DFT results

compound; system; theory; remark; isotropic ⁶⁹Ga hyperfine coupling [MHz]; principal ⁶⁹Ga hyperfine value (smallest in size) [MHz]; principal ⁶⁹Ga hyperfine value (middle in size) [MHz]; principal ⁶⁹Ga hyperfine value (largest in size) [MHz]
amorphous gallium-zinc oxide (2:1 Ga:Zn); "Ga atom (neighbours O at 1.88, 1.89, 1.90, 1.99 and 2.12 Å; nearest metal Ga at 2.88 Å; 6.07 Å from the defect) at an O vacancy holding one H (charge 0; as H on metal; the missing O was bonded to 2 Ga and 2 Zn; nearest metals Zn at 1.9 Å, Ga at 2.0 Å, Zn at 2.4 Å, Ga at 2.4 Å and Zn at 3.4 Å)"; HSE06 on r2SCAN geometries; "not checked against measurements; a learned potential made the glass; it may ionize in a larger cell; this method's Ga and In couplings were 30 to 70% too small in two measured radicals; the isotropic part lacks core polarization; this form is never the stable one in HSE06"; 129; 126; 126; 135